DFT results

r2SCAN+rVV10 predicts that a free-standing (101) slab of tetragonal (P42/nmc) HfO<sub>2</sub> with 6 cation layers (indexed with a = 3.6 Å, b = 3.6 Å, c = 5.2 Å, no adsorbates, Dy-doped in the first cation layer, 2 Dy on Hf sites and 1 O vacancy per 45 Å² cell) (remark: not checked against measurements; the doped film is only metastable) has an average effective coordination number of Dy of 6.45, an average nearest-neighbor bond length of Dy of 2.334 Å, an average Bader effective charge of Dy of 2.15 e, a nearest-neighbor Dy–Dy distance of 3.49 Å, a minimum distance between Dy and the oxygen vacancy of 4.05 Å and a mean per-bond change in bond vector at large distances from the dopants of 0.02 Å.